Computed values

Calculations on a (11-20) slab of trigonal barium strontium antimonide (Ba2SrSb2) (P-3m1, No. 164) (8.6 Å slab) with r2SCAN yield a valence band maximum below the vacuum level of 3.1 eV.
Calculations on a neutral Zr vacancy (site 2 of 3) in Zr5S8 (C2/m) (26-atom cell, Zr-rich) with WC (remark: doubtful: it includes the strain energy of another functional's geometry) yield a formation energy E_f of 4.2 eV.
With r²SCAN+SOC, we obtain for tetragonal intermetallic TiTaIr2 (P4/mmm, No. 123) a theoretical bandgap of 0.0 eV.
Calculations on a neutral S vacancy (site 9 of 9) in a sheet of HfSn4S9Se (30-atom cell) with MVS yield a conduction band minimum below the vacuum level of 5.1 eV.
With r2SCAN, we obtain for rhombohedral intermetallic Mg2YCu9 (R-3m, No. 166) a density of states N(E) averaged over approximately E_F ± 0.4 eV of 0.419 states/eV per atom.
With HSE06, we obtain for hexagonal intermetallic YbCdSn (P-62m, No. 189) (remark: doubtful: it includes the strain energy of another functional's geometry) an E_f of -0.5 eV/atom.
With r2SCAN, we obtain for hexagonal zirconium niobium molybdenum nitride (Zr3Nb2MoN6) (P-6m2, No. 187) a cell length a of 3.042 angstrom and a unit-cell edge length c of 16.73 angstrom.
Calculations on a thin (10-11)-oriented layer of intermetallic IrPd2Sn4 (slab thickness of about 11 Å, indexed in the ordered cell, Sn atoms nearest the surface replaced with Ga) with LDA yield a density of states N(E) averaged over approximately E_F ± 0.2 eV of 0.384 states/eV per atom.